Computed values

tetragonal yttrium scandium indium nitride (YSc$_{2}$InN$_{4}$) [I$\bar{4}$m2, tetragonal] was studied in DFT (LDA), where its harmonic mean of the directional hole effective masses equals 0.326 m₀.
monoclinic TaNb$_{2}$AsO$_{10}$ [Pm, monoclinic] ([010] axis strained uniaxially by -2%) was studied in SCAN, where its harmonic mean of the directional hole effective masses equals 1.759 m₀.